| Compound | Space group | Method | Remark | E_f [eV/atom] |
|---|---|---|---|---|
| NbAuPd | Cmme | optB88-vdW | doubtful: it includes the strain energy of another functional's geometry | -0.13 |
| AgCoB | P4/nmm | PET-OMat-S (machine-learned potential) | - | 0.05 |